| Crystal | Space group | Method | Remark | Formation energy [eV/atom] |
|---|---|---|---|---|
| Sr3SiS | Imma | vdW-DF | - | -1.20 |
| Zr2Nb2Pd | I4/mmm, tetragonal | r2SCAN | - | -0.31 |
| Nb4InC2P | P-6m2, hexagonal | r2SCAN | - | -0.75 |
| Ti2V6C4AsP3 | Cm, monoclinic | PBEsol | - | -0.85 |
| Sc6MoAs2 | P-62m, hexagonal | TM | doubtful: it includes the strain energy of another functional's geometry | -0.68 |
| ZrTaIr2 | P4/mmm, tetragonal | r2SCAN+SOC | - | -0.74 |
| Rh5Pt3 | P4/mmm | HSE06 | doubtful: it includes the strain energy of another functional's geometry | -0.01 |
| CaNi2Cu4 | I4/mmm, tetragonal | LDA | doubtful: it includes the strain energy of another functional's geometry | -0.06 |
| Sc8CS4 | R-3m, rhombohedral | r2SCAN | - | -1.49 |
| FePt5 | C2/m, monoclinic | SevenNet-l3i5 (machine-learned potential) | - | -0.04 |
| Pt4Ni3PdAu4Ga4 | I4mm, tetragonal | HSE06 | - | -0.39 |
| InSbTe2 | P21/m, monoclinic | HSE06 | doubtful: it includes the strain energy of another functional's geometry | -0.14 |
| orthorhombic LaTiO3 | - | MACE-MPA-0 (machine-learned potential) | - | -3.38 |
| SrPd4Bi2 | I4/mcm, tetragonal | HSE06 | - | -0.67 |
| Hg2SiS4 | I-42m, tetragonal | r2SCAN+D3(BJ) | doubtful: it includes the strain energy of another functional's geometry | -0.50 |
| K2SiH6 | P-3m1, trigonal | LDA | doubtful: it includes the strain energy of another functional's geometry | -0.37 |
| Rh8Al | I4/mmm, tetragonal | vdW-DF2 | doubtful: it includes the strain energy of another functional's geometry | -0.07 |
| Ti3Ta2C4 | C2/m, monoclinic | vdW-DF-C09 | doubtful: it includes the strain energy of another functional's geometry | -0.92 |
| Ca3WN3 | P63/m, hexagonal | HSE06 | doubtful: it includes the strain energy of another functional's geometry | -0.83 |
| MgHf2C | R3m | r2SCAN+SOC | doubtful: it includes the strain energy of another functional's geometry | -0.56 |
| Cu4Mg2SiGeSe7S | Pm, monoclinic | PET-OMAD-S+D3(BJ) (machine-learned potential) | - | -0.48 |
| Hf5NbN6 | R32, rhombohedral | PET-MAD-S 1.6 (machine-learned potential) | - | -1.83 |
| Ag4Al3 | R3, rhombohedral | PET-MAD-S 1.6 (machine-learned potential) | - | -0.02 |
| ZrSnPtSe4S2 | Cm, monoclinic | MS1 | doubtful: it includes the strain energy of another functional's geometry | -0.72 |
| Ta2NbWC3 | R3m, rhombohedral | HSE06 | doubtful: it includes the strain energy of another functional's geometry | -0.51 |
| SrCaCuN | Cmcm, orthorhombic | PET-OMat-S (machine-learned potential) | - | -0.46 |
| In2PSb | P-3m1 | PET-OMat-S (machine-learned potential) | - | 0.02 |
| HfZr2Ga2 | P4/mbm, tetragonal | SevenNet-l3i5 (machine-learned potential) | - | -0.53 |
| Fe8Co2Si | C2/m | HSE06 | doubtful: it includes the strain energy of another functional's geometry | -0.17 |
| W3Au | Fm-3m | MACE-MPA-0 (machine-learned potential) | - | 0.55 |
| Cs2In2As2O | C2/m, monoclinic | PBEsol | - | -0.77 |
| YInGaN3 | P21, monoclinic | PBEsol | - | -0.70 |